DFT results

cuprite-type Ag<sub>2</sub>O in Pn-3m, neutral V<sub>O</sub>, 48-atom host supercell; LDA; average outward relaxation of the first-neighbor shell around the defect: -0.348 Å; displacement d<sub>max</sub> of the most displaced host atom: 0.348 Å
rock salt MgSe in Fm-3m, neutral V<sub>Se</sub>, 54-atom host supercell; HSE06@PBE; computed widest band gap in the vicinity of the Fermi level: 1.159 eV; computed electronic gap between occupied and empty levels: 1.159 eV; vs experiment: undoped MgSe (zincblende, F-43m): band gap 4.0 eV